DFT results

When Rb2InAlAs4 (P42/m) is calculated with r2SCAN+rVV10, the computed band gap is 1.12 eV.

Experiment gives K2WO4 (C2/m) a density of 4.208 g/cm³ (monoclinic). We ran r2SCAN on K2WO4 (C2/m) and found that its density is 4.23 g/cm³, its energy above competing phases is -105 meV/atom and its cohesive energy is 5.38 eV/atom.

We ran r2SCAN, averaged at 300 K on YTl2SbS4 (R-3m) and found that its mean hole mass is 0.37 mₑ.

We ran HSE06 on CsBi2F7 (Cmm2) and found that its computed band gap is 5.37 eV.